Computed values

HSE06 (relaxed in HSE06) run on a-Sn-Zn-O (Sn:Zn = 1:2) containing an H_i defect, number of atoms: 154, sample index: 4, Fermi level: CBM, reference: ½H2 (remark: a learned potential made the glass; not checked against measurements) finished: formation energy of the energetically most favourable site, charge +1 = -1.06 eV, ΔEf(q = -1) at the lowest-energy site, with q = -1 limited to the hydride = 0.76 eV
DFT-HSE06 run on interstitial H in amorphous In-Ga-Sn-Zn oxide (In:Ga:Sn:Zn = 2:1:1:2), 145-atom sample no. 6, Fermi level at the conduction band minimum, against ½H2 (remark: a learned potential made the glass; not checked against measurements) finished: formation energy of the energetically most favourable site, charge +1 = -1.52 eV, ΔEf(q = -1) at the lowest-energy site, with q = -1 limited to the hydride = 0.88 eV
DD-PBE0 run on H_i defect in amorphous In-Ga-Zn oxide, cation ratio In:Ga:Zn = 1:4:1, number of atoms: 174, sample index: 8, Fermi level: CBM, reference: ½H2 (remark: a learned potential made the glass; not checked against measurements) finished: ΔEf(q = -1) at the lowest-energy site, with q = -1 limited to the hydride = -0.12 eV
DD-PBE0 run on H_i defect in amorphous In-Ga-Sn oxide, cation ratio In:Ga:Sn = 4:1:1, mean over samples, EF = E_CBM, vs. ½H2 (remark: a learned potential made the glass; not checked against measurements) finished: formation energy of the energetically most favourable site, charge +1 = -1.27 eV, ΔEf(q = -1) at the lowest-energy site, with q = -1 limited to the hydride = 0.76 eV